First-principles data

PBEsol gives YSbSe [I4/mmm] an elastic constant C33 of 142.8 GPa, an elastic constant C44 of 32.22 GPa, a Poisson's ratio (Hill average) of 0.268, a longitudinal speed of sound in a polycrystal of 4.469 km/s, a transverse speed of sound in a polycrystal of 2.515 km/s and an elastic Debye temperature of 286.6 K.

PBEsol predicts that AlHfSc2N [P4/mmm] has an elastic constant C33 of 307.8 GPa, an elastic constant C44 of 84.54 GPa, a Drude plasma energy (mean over directions) of 3.962 eV, a Drude plasma energy (in the basal plane) of 3.925 eV, a Drude plasma energy (along c) of 4.034 eV and a resistivity times mean free path, ρλ (mean over directions) of 14.18 10⁻¹⁶ Ω m².

PBEsol gives AlNi6Zr [P4/mmm] an elastic constant C33 of 262.3 GPa, an elastic constant C44 of 126.5 GPa, a Poisson's ratio (Hill average) of 0.305, a longitudinal speed of sound in a polycrystal of 6.172 km/s, a transverse speed of sound in a polycrystal of 3.271 km/s and an elastic Debye temperature of 478.9 K.

optB88-vdW gives AlZn2LiSe4 [I-4] an elastic constant C33 of 67.09 GPa, an elastic constant C44 of 28.37 GPa, a Poisson's ratio (Hill average) of 0.307, a longitudinal speed of sound in a polycrystal of 4.287 km/s, a transverse speed of sound in a polycrystal of 2.261 km/s and an elastic Debye temperature of 262.2 K.

PBEsol gives SnZnNa2Se4 [I-42m] an elastic constant C33 of 56.33 GPa, an elastic constant C44 of 0.52 GPa, a highest zone-centre vibration of the computed cell of 239.1 cm⁻¹ and a Poisson's ratio (Hill average) of 0.429.

optB88-vdW gives BaMgAl3 [I-4m2] an elastic constant C33 of 83.16 GPa, an elastic constant C44 of 43.30 GPa, a Poisson's ratio (Hill average) of 0.197, a longitudinal speed of sound in a polycrystal of 5.323 km/s, a transverse speed of sound in a polycrystal of 3.271 km/s and an elastic Debye temperature of 364.9 K.

PBEsol predicts that GaHf2Si3 [R-3m] has an elastic constant C33 of 184.3 GPa, an elastic constant C44 of 27.35 GPa, a Drude plasma energy (mean over directions) of 5.300 eV, a Drude plasma energy (in the basal plane) of 5.581 eV, a Drude plasma energy (along c) of 4.687 eV and a resistivity times mean free path, ρλ (mean over directions) of 11.09 10⁻¹⁶ Ω m².

PBEsol gives Zr2Au3In2 [R-3m] an elastic constant C33 of 126.9 GPa, an elastic constant C44 of 18.67 GPa, a Poisson's ratio (Hill average) of 0.428, a longitudinal speed of sound in a polycrystal of 3.464 km/s, a transverse speed of sound in a polycrystal of 1.231 km/s and an elastic Debye temperature of 150.8 K.

PBEsol gives Cu2MoZr3 [P4/mmm] an elastic constant C33 of 159.3 GPa, an elastic constant C44 of 44.47 GPa, a Drude plasma energy (mean over directions) of 3.912 eV, a Drude plasma energy (in the basal plane) of 4.130 eV, a Drude plasma energy (along c) of 3.437 eV and a resistivity times mean free path, ρλ (mean over directions) of 11.59 10⁻¹⁶ Ω m².

r2SCAN predicts that W2TaN3 [P4/mmm] has an elastic constant C33 of 749.7 GPa, an elastic constant C44 of 176.8 GPa, a Poisson's ratio (Hill average) of 0.243, a longitudinal speed of sound in a polycrystal of 6.782 km/s, a transverse speed of sound in a polycrystal of 3.953 km/s and an elastic Debye temperature of 572.8 K.

PBEsol gives Pt3Mg2Ca [P4/mmm] an elastic constant C33 of 173.4 GPa, an elastic constant C44 of 64.39 GPa, a Poisson's ratio (Hill average) of 0.309, a longitudinal speed of sound in a polycrystal of 4.074 km/s, a transverse speed of sound in a polycrystal of 2.143 km/s and an elastic Debye temperature of 279.2 K.

PBEsol gives LuYPd4Al2 [P-6m2] an elastic constant C33 of 170.2 GPa, an elastic constant C44 of 40.51 GPa, a Poisson's ratio (Hill average) of 0.344, a longitudinal speed of sound in a polycrystal of 4.540 km/s, a transverse speed of sound in a polycrystal of 2.213 km/s and an elastic Debye temperature of 282.7 K.

PBEsol predicts that AlGaIn4N6 [P3m1] has an elastic constant C33 of 286.5 GPa, an elastic constant C44 of 54.02 GPa, a Poisson's ratio (Hill average) of 0.313, a Vickers hardness (empirical estimate) of 9.671 GPa, a longitudinal speed of sound in a polycrystal of 6.081 km/s and a transverse speed of sound in a polycrystal of 3.174 km/s.

PBEsol gives Ba4AsBiO [I4mm] an elastic constant C33 of 63.16 GPa, an elastic constant C44 of 15.58 GPa, a highest zone-centre vibration of the computed cell of 277.0 cm⁻¹, a Poisson's ratio (Hill average) of 0.283, a longitudinal speed of sound in a polycrystal of 3.222 km/s and a transverse speed of sound in a polycrystal of 1.774 km/s.

PBEsol predicts that Ga2Na5 [R-3m] has an elastic constant C33 of 38.55 GPa, an elastic constant C44 of 2.16 GPa and a Poisson's ratio (Hill average) of 0.337.

PBEsol gives Pt3Ru5 [P-6m2] an elastic constant C33 of 518.0 GPa, an elastic constant C44 of 50.44 GPa, a Poisson's ratio (Hill average) of 0.352, a longitudinal speed of sound in a polycrystal of 5.312 km/s, a transverse speed of sound in a polycrystal of 2.541 km/s and an elastic Debye temperature of 352.9 K.